Simulation summary

Crystal  Symmetry  Case  Functional  Remark  Equilibrium Ea for diffusion via vacancies, from the ground-state site [eV]
Zr  No. 194  solute Co atoms  PBEsol on r2SCAN geometries  the same calculation in r2SCAN missed its lab check on differences between solutes; this route is in doubt  3.12
W  No. 229  solute Al atoms  RPBE on r2SCAN geometries  the same calculation in r2SCAN missed its lab check on differences between solutes  4.91